According to HSE06 hybrid DFT, KCuSc2S4 (space group Cmcm) has a calculated band gap of 1.66 eV.

According to r²SCAN+rVV10, Ba2AuS (space group Pmmn) has a states at the Fermi level of 0.51 per eV per atom.

According to r²SCAN+rVV10, BaS3Ti (space group P2_1/m, monoclinic) has an elastic constant (C44) of 22.9 GPa, an elastic constant (C55) of 11.1 GPa, an elastic constant (C66) of 19.2 GPa, an elastic constant (C15) of 2.6 GPa, an elastic constant (C25) of 5.3 GPa and an elastic constant (C35) of 19.4 GPa.

At the r²SCAN+rVV10 level, C4H10Co2Cs2O12P4 (space group P21/c) shows a calculated least direct gap of 2.49 eV.

According to r2SCAN meta-GGA, Co3MnTa2 (space group R-3m, rhombohedral) has a nearest neighbours (Mn–Co) of 2.37 Å and a nearest neighbours (Ta–Co) of 2.74 Å.

At the r2SCAN meta-GGA level, NbTa4Ti (space group P-3m1, trigonal) (remark: metallic, and in good metals electrons carry most of the heat) shows a bulk over shear modulus of 3.60, a longitudinal sound speed of 4.24 km/s, a transverse sound speed of 1.91 km/s, a mean sound speed of 2.15 km/s, a Debye temperature of 245 K and a minimum lattice thermal conductivity of 0.65 W/(m K).

According to r²SCAN+U+rVV10, NaTiBr4 (space group P2/m) has a site moments (Ti) of 0.89 μB.

According to r2SCAN meta-GGA, La2ScPt4Ge3 (space group P-4m2) has a reflectance (450 nm) of 45 %, a reflectance (550 nm) of 40 %, a reflectance (633 nm) of 42 % and a reflectance (650 nm) of 41 %.

According to r²SCAN+rVV10, Ca3MgSe8Y3 (space group R-3m, rhombohedral) has a mean Bader basin volume (Ca) of 13.7 Å³, a mean Bader basin volume (Y) of 15.4 Å³, a mean Bader basin volume (Mg) of 6.2 Å³ and a mean Bader basin volume (Se) of 36.5 Å³.

According to r²SCAN+rVV10, BaLaRh (space group R-3m, rhombohedral) has a mean Bader basin volume (Ba) of 42.8 Å³, a mean Bader basin volume (La) of 33.3 Å³ and a mean Bader basin volume (Rh) of 34.3 Å³.

At the r2SCAN meta-GGA level, GeO8Sr6 (space group Fm-3m, cubic) shows an elastic constant (C11) of 185 GPa, an elastic constant (C12) of 53.6 GPa and an elastic constant (C44) of 54.2 GPa.

At the r2SCAN meta-GGA level, Ir3Y5 (space group P6_3/mcm, hexagonal) shows an absorption of a small sphere in water (400 to 700 nm) of 15 μm²/μm³ and an absorption of a small sphere in water (700 to 1350 nm) of 4.4 μm²/μm³.

According to r2SCAN meta-GGA, AlLa2Zn (space group P4/mmm, tetragonal) has a colour CIELAB (L*) of 82, a colour CIELAB (a*) of -1, a colour CIELAB (b*) of -5 and a colour CIELAB (C*) of 5.

According to r2SCAN meta-GGA, HHfIn (space group P-6m2, hexagonal) has an interband ε2 (0.5 eV) of 5.4, an interband ε2 (0.75 eV) of 12, an interband ε2 (1 eV) of 13, an interband ε2 (1.25 eV) of 13, an interband ε2 (1.5 eV) of 14 and an interband ε2 (2 eV) of 19.

At the r2SCAN meta-GGA level, Co4GaGe3 (space group R3, rhombohedral) shows a net magnetic moment of 0.38 μB per atom.

According to r2SCAN meta-GGA, Zr6IrSn (space group Pm-3) has an electrons per atom (filled shells, Sn 5p) of 3.0 and a band centre from the Fermi level (filled shells, Sn 5p) of -2.91 eV.